compound & symmetry & functional & mean free path of conduction electrons at 300 K with the r2SCAN meta-GGA [nm] \\
\hline
Al$_{4}$Ir$_{3}$Os & Im$\bar{3}$m & phonons alone in r²SCAN, at 300 K & 90.1 \\
BaGa$_{3}$Sn & I4mm & phonons alone in r²SCAN, at 300 K & 11.2 \\
BNTh & Cmcm & phonons alone in r²SCAN, at 300 K & 11.1 \\
GeYbZn & P6$_{3}$mc & phonons alone in r²SCAN, at 300 K & 17.1 \\
AlC$_{2}$GeTi$_{4}$ & P$\bar{6}$m2 & phonons alone in r²SCAN, at 300 K & 10.1 \\
AlGa & I4/mmm & phonons alone in r²SCAN, at 300 K & 11.2 \\
cubic Pt$_{3}$Zr & - & phonons alone in r²SCAN, at 300 K & 92.4 \\
Rb2Cd2SnSb & P4mm & phonons alone in r²SCAN, at 300 K & 12.4 \\